Formula, Case, Method, Mean BEC of N perpendicular to c [e], Mean BEC of N along c [e]
wurtzite GaN co-doped with Ca (16.7% of cation sites) and Zr (16.7% of cation sites), "(0001) film, +2% epitaxial strain, one Ga32Ca8Zr8N48 SQS supercell", r²SCAN+rVV10, -2.84, -2.97